compound, symmetry, case, functional, remark, result
CuGaAs2Se2, Cm, (001) surface, r2SCAN, may be polar, surface energy γ 0.30 J m-2
Mn2FeRe2F15, Cc, -, r2SCAN+U, -, mass density 5.03 g cm⁻³; energy above the lowest-energy combination of other phases 32 meV per atom
Ba2WPN5, P4/nmm, -, r2SCAN, -, ΔH_f -0.67 eV/atom
BiPtRhIrO6, Cccm, -, r2SCAN, -, volume per atom 12.1 Å³ per atom
TiCrAs, P-62m, -, PBEsol, -, volume per atom 13.6 Å³ per atom
Cr4Tc2NiAl2B6, Cmmm, -, PBEsol, -, volume per atom 9.4 Å³ per atom
HgSn2As2, P-3m1, -, r2SCAN+rVV10, -, ΔH_f 0.01 eV/atom
Ga6AlAs7, R3, -, r2SCAN, -, ΔH_f -0.48 eV/atom